Computed values

- SnCuO2, two-dimensional (2D) nanosheet: DFT-PBE (remark: doubtful) workfunction 5.12 eV
- VZrS2Se2, sheet: WC (remark: doubtful) workfunction 5.43 eV
- VNbTe4, two-dimensional (2D) nanosheet: DFT-PBE workfunction 4.98 eV
- chromium ditelluride, two-dimensional (2D) nanosheet: DFT-PBEsol (remark: not the ground state) workfunction 5.27 eV
- Ga2SeTe2, two-dimensional (2D) nanosheet: DFT-PBE workfunction 4.84 eV
- ZrTiSe4, sheet, +1% biaxial strain in its plane: DFT-PBEsol workfunction 5.36 eV
- cupric sulfide, two-dimensional (2D) nanosheet, on the lattice of FeS: DFT-HSE06 (remark: doubtful: this k-mesh is coarse for a metal) workfunction 6.75 eV
- TiSSe, two-dimensional (2D) nanosheet: BLYP (remark: doubtful) workfunction 5.12 eV
- Ti3Se5S, two-dimensional (2D) nanosheet, +1% biaxial strain in its plane: DFT-PBE workfunction 5.39 eV
- Nb2S3Se, two-dimensional (2D) nanosheet: DFT-PBE (remark: doubtful) workfunction 5.96 eV
- lithium gallium ditelluride, two-dimensional (2D) nanosheet: DFT-PBEsol (remark: doubtful) workfunction 5.24 eV
- TaTe2, sheet, on the lattice of PtTe2: revPBE workfunction 4.50 eV